{"formula": "KLiInF5", "sg": "C2/c, #15", "xc": "r²SCAN", "K 3p electron count per atom (filled states)": 6.0, "centroid of the occupied K 3p PDOS (E_VBM = 0) [eV]": -8.93, "In 5s electron count per atom (filled states)": 0.4, "centroid of the occupied In 5s PDOS (E_VBM = 0) [eV]": -3.83, "In 5p electron count per atom (filled states)": 0.5, "centroid of the occupied In 5p PDOS (E_VBM = 0) [eV]": -2.10}